Q: What does r2SCAN+U ΔSCF, scaled to measurement give for Mg₂SrN₂ (P3̄m1, #164)?
A: The estimated energy of Ce³⁺'s lowest 4f-5d absorption is 1.92 eV.

Q: What does r2SCAN give for the (101̄2) surface plane of Zr₅Si₃C (P6₃/mcm, #193)?
A: The surface energy is 2.0 J/m².

Q: What does r2SCAN give for interstitial H in Ta7MoN8 (P-62m)?
A: The binding energy of one added H atom is -0.94 eV, the volume that one added H atom takes up is 1.8 Å³ and the change of the cell's net moment with one H atom added is 0.00 μB.

Task: estimate the r2SCAN result for KIr2O4 (P21/m).
Answer: density 7.74 g/cm³, energy above competing phases 52 meV/atom, cohesive energy 4.81 eV/atom and states at Fermi level 0.57 per eV per atom

Q: What does RPBE give for the (110) surface plane of Zn₁₁NiY (C2/m, #12) (remark: relaxed again to a volume 8% larger than its try's)?
A: The adsorption energy of N by RPBE is 0.02 eV.

Q: What does HSE06 give for SrThB₂O₆ (Pmc2₁, #26)?
A: The formation energy is -3.1 eV per atom.

Task: estimate the r2SCAN+rVV10 result for W₂NaO₄F₅ (P1, #1).
Answer: volume 14 Å³ per atom

Task: estimate the r2SCAN result for ZrW4Al (P4/nmm).
Answer: net magnetic moment 0.0 μB per atom

Task: estimate the HSE06 (on a learned potential's structures, which DFT didn't relax again where its forces were small, with any size correction from that potential's own relaxations, and in HSE06's lattice) result for V₂CrAlO₆ (R3, #146) (ion: Cu, by: interstitial, directions: 1).
Answer: migration barrier for interstitial Cu along the easiest path, by HSE06 2.54 eV

Q: What does r2SCAN+rVV10 give for CsAuUSe3 (Cmcm)?
A: The volume is 30 Å³ per atom.

Task: estimate the r2SCAN result for V₂Cr₂Tl₃KCl₁₀F₂ (P1, #1).
Answer: formation energy -1.7 eV per atom

Q: What does r2SCAN+rVV10 give for In₂Y₄Se₇ (C2/m, #12)?
A: The volume is 28 Å³ per atom.

Task: estimate the r2SCAN+rVV10 result for the (100) surface of Nb2IF4 (Im-3m).
Answer: surface energy 0.2 J/m²

Q: What does r2SCAN give for the (213̄0) surface plane of Mo₂Nb₃Ge₃C (P6₃/mcm, #193)?
A: The work function is 4.6 eV.

Task: estimate the r2SCAN (on a learned potential's structures, which DFT didn't relax again where its forces were small, with any size correction from that potential's own relaxations) result for MoMg₃O₆ (R3, #146) (ion: Li, by: interstitial, directions: 1).
Answer: migration barrier for interstitial Li along the easiest path 0.98 eV

Task: estimate the HSE06 result for Pd₈CuSr₇F₄₈ (P1̄, #2).
Answer: volume 16 Å³ per atom

Q: What does HSE06 give for Li₂Ge₃Te₂O₁₃ (P3̄, #147)?
A: The calculated least direct gap is 3.92 eV and the calculated band gap with spin-orbit coupling is 3.87 eV.

Q: What does the RPA on parting layers (on PBEsol's orbitals, with r2SCAN+D4's spacing and relaxation) give for Bi3SBr7 (P3m1)?
A: The exfoliation energy by the RPA is 10.1 meV/Å².

Q: What does r2SCAN+U, at the ground state's structure give for Ba₃GeO₅ (I4/mcm, #140)?
A: The estimated depth of Ce³⁺'s 5d level below the conduction band is 0.96 eV.

Task: estimate the r2SCAN+D4 result for SbTe₂ (C2/m, #12).
Answer: bulk modulus 18 GPa

Q: What does r2SCAN give for CuZn2AlS4 (Pmn21)?
A: The volume is 19 Å³ per atom.

Task: estimate the r2SCAN+rVV10 result for ScTe (scandium monotelluride) (P6₃/mmc, #194).
Answer: share of the equilibrium shape on {0001} 0.0 %

Task: estimate the a calculation of effective masses (r2SCAN on HSE06's structure, without spin-orbit coupling) result for BeGaSiN3 (P21).
Answer: holes' distance to the next band at their edge 0.03 eV

Q: What does r2SCAN+rVV10 give for PbSn9O20 (P2/m)?
A: The shear modulus is 92 GPa and the Young's modulus is 240 GPa.

Q: What does PBEsol give for TaRh6In5 (Cmmm)?
A: The net magnetic moment is 0.0 μB per atom.

Task: estimate the r2SCAN result for the (001) surface plane of HfSc₂N₃ (I4/mmm, #139).
Answer: work function 1.9 eV

Q: What does r2SCAN+rVV10 give for Ag3Cl4 (R-3m)?
A: The formation energy is -0.6 eV per atom.

Task: estimate the PBEsol result for Pt11Ge6 (P-4m2).
Answer: calculated band gap 0.0 eV

Q: What does band alignment (HSE06, as a correction to r2SCAN+rVV10) give for the (001) surface of GaCl3 (Cmce) (remark: about 0.4 eV more on a face of like energy)?
A: The barrier for holes from GaAs by HSE06 at the most stable face is 3.47 eV.

Q: What does r2SCAN give for the (100) surface plane of GaIrNiSrGe (P4/nmm, #129) (remark: on (100), next to Ir)?
A: The barrier to splitting gaseous CH4 in r2SCAN is 0.91 eV, the barrier to splitting adsorbed CH4 in r2SCAN is 1.09 eV, the transition-state energy for splitting CH4 in r2SCAN is 0.91 eV and the energy of CH4's fragments side by side in r2SCAN is 0.38 eV.

Task: estimate the r2SCAN result for the (210) surface plane of YLaN₂ (Pna2₁, #33).
Answer: surface energy 1.0 J/m²

Q: What does r2SCAN give for Al₃CuPN₅ (C222₁, #20)?
A: The density is 4.06 g/cm³, the energy above competing phases is 24 meV/atom and the cohesive energy is 5.30 eV/atom.